Calculations on the initial uptake of MoCl5 after the inhibitor aniline (100 Pa; a full layer wherever it stays) on bare Mo(110) surface relative to amorphous Ta2O5 with 4.7 OH nm⁻² (precursor pressure of 10 Pa) with transition-state theory on optB88-vdW//r2SCAN+rVV10 (no better than guessing on published processes) (remark: r2SCAN+rVV10 missed its lab check on sticking probabilities; first steps on ideal surfaces, not a film's selectivity; one patch of a glass that a learned potential made; the limits are for a further step that takes 1 s or no time; the slab has a lower form; this approach missed its lab check on selectivity; uptake on Ta2O5 is rough) yield a log10 uptake-rate ratio, Mo(110) over Ta2O5, at 250 °C (lower bound) of 2.6, a log10 uptake-rate ratio, Mo(110) over Ta2O5, at 400 °C (lower bound) of 1.5, a log10 uptake-rate ratio, Mo(110) over Ta2O5, at 550 °C (lower bound) of 1.0, an upper bound on log10 of the uptake-rate ratio, Mo(110) to Ta2O5, at 250 °C of 12.9, an upper bound on log10 of the uptake-rate ratio, Mo(110) to Ta2O5, at 400 °C of 13.8 and an upper bound on log10 of the uptake-rate ratio, Mo(110) to Ta2O5, at 550 °C of 12.4.